r²SCAN gives CaZnW<sub>2</sub>O<sub>8</sub> in I-4 a ΔE<sub>f</sub> of -2.41 eV per atom. HSE predicts that Sc<sub>4</sub>S<sub>3</sub>O<sub>4</sub> in Amm2 has a volume per atom of 14.1 Å3/atom.